DFT results

At the DFT (r2SCAN) level, Ta4NbW3C4 (Pm) shows a mean distance between the tungsten site and the 3 closest atoms of 2.139 Å.